First-principles data

Hg2InAlF4 [P1]
functional: DFT (PBEsol)
remark: without LO-TO splitting
highest zone-center phonon frequency: 755 cm-1

Cs5H4F [C2/m, monoclinic]
functional: PET-MAD-S 1.6 (machine-learned potential)
formation energy: -0.76 eV/atom

ordered MgS0.25Se0.5Te0.25 [P-4m2, tetragonal], +1.6% [110] uniaxial strain, lateral dimensions fixed
functional: r²SCAN0
calculated smallest direct gap: 3.924 eV

Sn3Se4TeS [Cm, monoclinic], with the lattice vectors of Pt3Se4TeS
functional: rVV10
remark: without LO-TO splitting
highest zone-center phonon frequency: 268 cm-1

TiCoAgCu [P4mm, tetragonal], P = 6 GPa
functional: OFR2
volume: 13.0 Å³/atom

Na2HOCl [P4mm, tetragonal]
functional: MS1
calculated band gap: 4.75 eV

chalcopyrite ZnGeAs2, biaxial ε∥ = +3.6%, (110) plane
functional: DFT (LDA)
energy relative to the unstrained cell: 25.60 meV/atom
mean in-plane stress, positive in tension: 5.051 GPa

ordered Cd0.5Mg0.5S0.25Se0.75 [P3m1, trigonal]
functional: LAK
formation energy: -1.16 eV/atom

RbKHgTe [F-43m, cubic]
functional: DD-RSH-CAM
calculated band gap: 2.69 eV

BaLaNi2P2 [P-3m1, trigonal], with the lattice vectors of BaLaNi2As2
functional: LDA (VWN)
density of states within about 0.2 eV of the Fermi level: 0.488 states/eV per atom

BaIr [P63/mmc, hexagonal]
functional: DFT (PBEsol)
remark: doubtful: two programs disagree under PBEsol
formation energy: -0.16 eV/atom

TaNi6Tl [P4/mmm, tetragonal]
functional: BEEF-vdW
formation energy: -0.10 eV/atom

Cu2CdGeTeSSe2 [Cm, monoclinic]
functional: hybrid DFT (HSE06)
mean electron effective mass: 0.11 m_e

Ba5Sb2P2 [Cc, monoclinic]
functional: PET-OMAD-S (machine-learned potential)
volume: 35.5 Å³/atom

SrB2C2 [I4/mcm, tetragonal], with the lattice vectors of CaB2C2
functional: mTASK
calculated band gap: 0.73 eV

FeCu2Al4 [I4/mmm, tetragonal]
functional: r²SCAN+rVV10
volume: 13.6 Å³/atom